| formula | symmetry | functional | remark | ΔE_mix vs. P4/mmm PbTe₃ and P4/mmm GeTe₃ [meV per atom] |
|---|---|---|---|---|
| Pb₃GeTe₁₂ | I4/mmm, No. 139 | DFT (PBEsol) | doubtful: the cell and its end members may not have kept one structure | 0.027 |